Simulation summary

r2SCAN run on monoclinic YPd2F8 in C2/m finished: mean Bader basin volume (Y) = 12.6 Å³, mean Bader basin volume (Pd) = 14.0 Å³, mean Bader basin volume (F) = 14.9 Å³
r²SCAN+U+rVV10 run on rhombohedral Cs3Mn2Br8 in R-3m finished: mean Bader basin volume (Cs) = 39.2 Å³, mean Bader basin volume (Mn) = 14.1 Å³, mean Bader basin volume (Br) = 42.0 Å³
r2SCAN run on Cu5Zn8 in I-43m finished: mean Bader basin volume (Cu) = 12.7 Å³, mean Bader basin volume (Zn) = 12.9 Å³
r2SCAN run on Sc2Pd8Te in P4/mmm finished: mean Bader basin volume (Sc) = 9.9 Å³, mean Bader basin volume (Pd) = 17.9 Å³, mean Bader basin volume (Te) = 20.9 Å³
r²SCAN+rVV10 run on Ba(OH)I in Pnma finished: mean Bader basin volume (Ba) = 26.9 Å³, mean Bader basin volume (O) = 17.8 Å³, mean Bader basin volume (H) = 3.4 Å³, mean Bader basin volume (I) = 50.2 Å³
r2SCAN run on tetragonal NaOs2F11 in I4/mcm finished: mean Bader basin volume (Na) = 9.4 Å³, mean Bader basin volume (Os) = 10.5 Å³, mean Bader basin volume (F) = 14.9 Å³
r2SCAN run on monoclinic RbTl2SbO4 in Cm finished: mean Bader basin volume (Rb) = 27.1 Å³, mean Bader basin volume (Tl) = 33.5 Å³, mean Bader basin volume (Sb) = 13.8 Å³, mean Bader basin volume (O) = 18.1 Å³
r2SCAN run on hexagonal FeCoSi in P-62m finished: mean Bader basin volume (Fe) = 10.8 Å³, mean Bader basin volume (Co) = 11.8 Å³, mean Bader basin volume (Si) = 11.6 Å³